Computed values

zinc-blende GaAs, zinc–silicon defect pair (ZnGa–SiGa), most stable configuration of each charge state by DD-r2SCAN => lowest principal value of the elastic dipole (positive if it expands the crystal) (charge 0) -2.1 eV, middle principal value of the elastic dipole (positive if it expands the crystal) (charge 0) -1.9 eV, highest principal value of the elastic dipole (positive if it expands the crystal) (charge 0) -1.9 eV
polar orthorhombic (Pca21) HfO2 with La on 3.12% of the cation sites and P on 3.12% of the cation sites, mechanically free, single SQS configuration Hf30LaPO64, uniform polarization flip, spacer layers turn polar and polar layers turn into spacers by HSE06 on r2SCAN+rVV10 geometries (remark: another path to the same state is lower) => calculated band gap (at the transition state) 5.5 eV